Task: estimate the r2SCAN result for RaHfN₂ in Pbca.
Answer: mass per unit volume 8.96 g/cm^3, energy above the convex hull of competing phases 42 meV/atom and E_coh 5.77 eV atom⁻¹

Q: What does r²SCAN+rVV10 give for Tl₂YSb₄O₁₂Cl in Cm?
A: The mass per unit volume is 7.11 g/cm^3, the energy above the convex hull of competing phases is 91 meV/atom and the E_coh is 4.52 eV atom⁻¹.

Task: estimate the r²SCAN+D4 result for SiSe2 in Fdd2.
Answer: mass per unit volume 3.71 g/cm^3 and energy above the convex hull of competing phases 15 meV/atom
When SiSe2 (Ibam) is measured, the density is 3.65 g/cm³.

Task: estimate the r2SCAN result for C54 NbSi₂ in Fddd.
Answer: mass per unit volume 5.62 g/cm^3, energy above the convex hull of competing phases 25 meV/atom, E_coh 5.76 eV atom⁻¹ and electronic DOS g(EF) 0.26 per eV per atom
In experiments on NbSi2 (hexagonal, P6222), the density is 5.5 g/cm³.